hybrid DFT (HSE06) gives a Si dangling bond (backed by three C) with added SH near the interface of SiO2 on the polar faces of 4H-SiC (0.8 Å inside 4H-SiC from interface 1, SiO2/4H-SiC on the (0001) Si face) (remark: one site in one model; the site was built around H, so may be tight; a lower structure may be missing; the passivant also bonds to other atoms; not checked against measurements) a binding energy (positive if bound) relative to a free SH radical, charge 0 before and after of 1.71 eV, a binding energy (positive if bound) relative to a free SH radical (Fermi level at mid-gap of 4H-SiC) of 1.56 eV and a binding energy (positive if bound) relative to a free SH radical (Fermi level at the CBM of 4H-SiC) of 1.63 eV.